Computed values

We ran r2SCAN on cubic CaLa₃Pd₄ (Im-3m) and found that its formation energy is -0.77 eV atom⁻¹.

When triclinic C₁₆H₂₂F₄I₂N₂ (P-1) is calculated with r²SCAN+rVV10, the formation energy is -0.26 eV atom⁻¹.

We ran r2SCAN on rhombohedral Ca₃Mg₂Ni₇ (R-3m) and found that its formation energy is -0.07 eV atom⁻¹.

When orthorhombic V₆SiC₄ (Cmcm) is calculated with r2SCAN, the formation energy is -0.62 eV atom⁻¹.